First-principles data

Ir-Sn compound IrSn₂ in Fm3̄m by BEEF-vdW -> ΔEf -0.2 eV/atom
SbSeI (antimony selenoiodide) in Pnma by PBE (remark: the highest of several in any direction) -> long-wavelength LO phonon frequency ωLO 213 cm⁻¹